First-principles data

Within r²SCAN, the (001) facet of WTa2C3 (I4/mmm, tetragonal) (film thickness 13.2 Å) is found to have a N(E) within ~0.2 eV of EF of 0.381 states/eV per atom.
Within HSE06, a neutral Ti vacancy (site 1 of 2) in Zr2Ti2CrN5 (I4mm) (50-atom cell) (remark: not the ground state) is found to have a largest on-site spin moment of 2.914 Bohr magnetons.
A Re substitutional (site 1 of 2) in Ge-III (1 of 48 replaced) was studied in r²SCAN, where its net μ_spin per cell equals 1 Bohr magnetons and its largest on-site spin moment equals 0.738 Bohr magnetons.
A Bi dopant on a Te site (next to 2 Au) in Au2ThK2Te4 (C2/m, monoclinic) (1 of 16 replaced) was studied in HSE06, where its calculated largest Eg near the Fermi energy equals 0.847 eV and its calculated energy of the lowest unoccupied state relative to the highest occupied state equals 0.000 eV.